wurtzite MgSe in P63mc by DFT (r2SCAN) => κL along the highest-κ direction at 300 K (r2SCAN, BTE) 27.50 W/(m·K)
TlGeF3 in #1 by r2SCAN, static, by perturbation theory => largest static nonlinear optical coefficient d for parallel polarisations 8.91 pm/V, powder-averaged static SHG coefficient 4.1031 pm/V
Sm4RhTl in #216 by DFT (r2SCAN) => formation energy per atom -0.54 eV per atom
La4BiSe3 in #166 by DFT (r2SCAN) => modulus of rigidity 34 GPa, Young's modulus (Y) 87 GPa
Zr4Re2N in Fd-3m by DFT (r2SCAN) => net spin moment 0.00 Bohr magnetons per atom
SrPt5 in #191, (11-20)-oriented surface by r2SCAN+rVV10 => surface energy γ 1.96 J/m2
CaPt2AlSi in P4/nmm by DFT (r2SCAN) => net spin moment 0.00 Bohr magnetons per atom
Ba2Sr3CaMg2Si4O16 in #156 by DFT (r2SCAN) => bulk modulus K 111 GPa